{"formula": "PdCu3", "sg": "P4/nmm", "xc": "r2SCAN meta-GGA", "compression modulus [GPa]": 168}
{"formula": "Ta2NbVC4", "sg": "Pmmn", "xc": "r2SCAN meta-GGA", "compression modulus [GPa]": 314}
{"formula": "Ca2TeS", "sg": "P63/mmc", "xc": "r2SCAN+rVV10", "compression modulus [GPa]": 51}
{"formula": "clathrate-I Ge", "xc": "r2SCAN meta-GGA", "compression modulus [GPa]": 62, "expt.": "Ge (Fd-3m): bulk modulus 77 GPa (experimental reference value)"}
{"formula": "NaSr2Co8Al8", "sg": "P4/mmm", "xc": "r2SCAN meta-GGA", "compression modulus [GPa]": 43}
{"formula": "Pt2SnTe3", "sg": "C2/m", "xc": "r2SCAN meta-GGA", "compression modulus [GPa]": 43}
{"formula": "CsK4NaIn2NHS5", "sg": "P1", "xc": "r2SCAN+rVV10", "compression modulus [GPa]": 22}
{"formula": "PdPt2Ag12Au21", "sg": "P-3m1", "xc": "r2SCAN meta-GGA", "compression modulus [GPa]": 143}
{"formula": "CaPoO3", "sg": "R-3", "xc": "r2SCAN meta-GGA", "compression modulus [GPa]": 66}
{"formula": "Li2Al2SeS3", "sg": "C2", "xc": "r2SCAN meta-GGA", "compression modulus [GPa]": 47}
{"formula": "MnFeAl4", "sg": "P4/mmm", "xc": "r2SCAN meta-GGA", "compression modulus [GPa]": 116}
{"formula": "W5ReSi", "sg": "P4/nmm", "xc": "r2SCAN meta-GGA", "compression modulus [GPa]": 312}
{"formula": "Gd2Pd2O7", "sg": "P21", "xc": "r2SCAN meta-GGA", "compression modulus [GPa]": 168}
{"formula": "ScV2O4", "sg": "Fd-3m", "xc": "r2SCAN meta-GGA", "compression modulus [GPa]": 189}
{"formula": "Ni3CoTe8", "sg": "R-3", "xc": "r2SCAN meta-GGA", "compression modulus [GPa]": 42}
{"formula": "Sr4Bi6Se13", "sg": "P21/m", "xc": "r2SCAN+rVV10", "compression modulus [GPa]": 48}